1. monoclinic gallia, carbon-for-oxygen substitution (C_O), charge +3, spin 1/2, on the O site with 3 Ga at a mean 1.91 Å, about C1 symmetry, nucleus: Ga with 4 O at 1.79 to 1.95 Å, 2.59 Å from the atom with the most spin: hybrid DFT (HSE06) (remark: this charge is never the stable one) ⁶⁹Ga quadrupole coupling constant 40.1 MHz, quadrupolar asymmetry parameter ηQ 0.47, Voronoi atomic spin population ρ 0.017 electrons, atomic s spin population ρs (PAW sphere) 0.005 electrons, l = 1 component of the spin population in the atom's PAW sphere 0.007 electrons, d-orbital spin population in the atom's PAW sphere 0.005 electrons
2. gaseous PH3, name: phosphine: ωB97X-D3(BJ) phosphorus–hydrogen distance (centre to ligand) 1.416 angstrom, angle between two P–H bonds 94 degrees
3. Ir(C₂H₅)(CO)₃* dissociation into Ir(CO)₃* and C₂H₅* on the Al/Ir-terminated IrAl(110) surface: rev-vdW-DF2 (remark: this method puts whole depositions too far uphill) energy change of the surface reaction, each species adsorbed on its own -0.14 eV
4. a-In–Ga–Zn–O with cation ratio In:Ga:Zn = 1:3:2, O atom (bonded to 1 In and 2 Ga; 3.86 Å from the defect) at interstitial H (charge +1; as a hydroxyl; nearest metals Ga at 2.3 Å, Zn at 2.4 Å, Zn at 2.7 Å, Zn at 2.7 Å and Ga at 3.2 Å): HSE06 on r2SCAN geometries (remark: such values missed their lab check; a learned potential made the glass) ¹⁷O QCC (C_Q) -2.80 MHz
5. Ta at the Σ = 9 (221)[1-10] symmetric tilt grain boundary in fcc Cu, substitutional at Cu site, 1.3 solute atoms/nm²: LAK + Landauer transport (remark: the same calculation in r2SCAN missed its lab check on pure metals' clean boundaries; may not be converged) segregation-induced change in GB specific resistance 0.217 fΩ m², ASR (area-specific resistance) 0.472 fΩ m², mean electron reflectance 34.9 %, Landauer conductance divided by cross-sectional area 0.7402 ×10¹⁵ S/m²
6. Cl-substituted a-Al₂O₃ (initially bare, 0.9 O nm⁻² replaced, 2 Cl for each), reaction O(surface) + 2 HCl(g) → 2 Cl(surface) + H2O(g), surface area of 1.11 nm² per cell: HSE06//r2SCAN+rVV10 (remark: not checked against measurements; a rebuilt layer, which a real surface needn't reach; one patch of a glass that a learned potential made) coverage-averaged reaction energy, 0 → this coverage -1.96 eV
7. orthorhombic SnNiLa in Pnma, No. 62, crystal structure from r²SCAN, cell edges b, c, a in order of increasing length: LAK + Boltzmann transport with a constant mean free path (remark: the same calculation in r2SCAN missed its lab check) effective carrier density derived from the magnitude of the averaged Hall coefficient at 295 K 1.98 ×10²² cm⁻³, ratio of Hall mobility to mean free path (in nm) at 295 K 1.34 cm² V⁻¹ s⁻¹
8. Zn-O bond cleavage in Zn(OH)(H₂O)₂-OSn(OH)₃ (a cluster model for In, Ga, Zn or Sn oxides such as IGZO or ITO) by aqueous HF, 3 additional explicit H₂O, etchant at 1 mol L⁻¹, path starting with binding of the new group at the metal center: PBE0-D3(BJ)/SMD//B3LYP-D4 (remark: this method missed its lab check; the metal has fewer neighbors than in many solids, so may react far more easily than its film; the metal may hold too few waters; ωB97M-V's barriers on metals are below measured ones; forms with a further bridge, which can be much lower, were left out) overall free-energy barrier ΔG‡ (25 °C, largest climb from the reactants or any earlier minimum) 41.4 kJ/mol, log10 of the pseudo-first-order Eyring rate constant per bond in s⁻¹ at 25 °C and 1 mol/L etchant 5.5